single Pd adatom on clean NiSi(010) (Pnma setting with b as the shortest axis)
functional: r2SCAN+rVV10
remark: the thin slab distorts; the surface is metastable, as it has a lower form
shortest adatom–Si bond length at the global-minimum site: 2.34 Å
height above the topmost atom of the clean surface at the most stable adsorption site: 0.68 Å
atoms-in-molecules (AIM) charge at the lowest-energy site: -0.57 e
unsigned Hirshfeld spin moment of the adatom in its ground-state adsorption site: 0.00 μ_B

amorphous Ga-Zn-O with Ga:Zn = 1:2, Zn atom (bonded to 4 O at 1.90 to 2.07 Å), defect-free, quenched sample 5
functional: LAK on r2SCAN geometries
remark: such values missed their lab check; a learned potential made the glass
C_Q (e²qQ/h) of ⁶⁷Zn: 24.8 MHz

the transition state of the gas-phase protolysis Sn(CH3)3(OH) + H2O → Sn(CH3)2(OH)2 + CH4, singlet path
functional: ωB97X-D3(BJ)
magnitude of the imaginary vibrational frequency: 1229 1/cm
Hirshfeld partial charge summed over the first reactant's atoms: 0.02 e

adsorbate-free Cu(100), Si atom (in Cl5Si2; bonded to 3 Cl and Si) of reacted Si2Cl6 (split into Cl5Si2 (on Cu) and Cl (on Cu)), coverage 0.99 per nm²
functional: r2SCAN on r2SCAN+rVV10 geometries
remark: other products may be lower
ground-state QTAIM charge of Si: 1.87 e
net Bader charge of the core-ionized silicon atom, core-hole charge included: 1.22 e
extra electrons in the adsorbate's Bader volumes with the core hole relative to the ground state (overestimate of charge transfer): 0.75